First-principles data

- Co3TcV2Si2 (Pn-3m): r2SCAN meta-GGA ΔEf -0.46 eV per atom
- V3P (P4_2/n), spin polarization neglected: r2SCAN meta-GGA ΔEf -0.74 eV per atom
- SnAgBr3 (Cm): r²SCAN+rVV10 ΔEf -0.63 eV per atom
- GaZnSe2 (Cmc2_1): r²SCAN+rVV10 ΔEf -0.73 eV per atom
- Zr3Sb2O10 (P-1): r2SCAN meta-GGA ΔEf -2.81 eV per atom
- Be6Cu3Co5 (P4/mmm): r2SCAN meta-GGA ΔEf -0.13 eV per atom
- diarsenic trioxide (R3m): HSE06+D3 ΔEf -1.11 eV per atom; vs experiment: As4O6 (monoclinic, P21/c): formation enthalpy = -313 kcal/mol (298 K)
- Bi3Co (P-3m1): r²SCAN+rVV10 ΔEf 0.12 eV per atom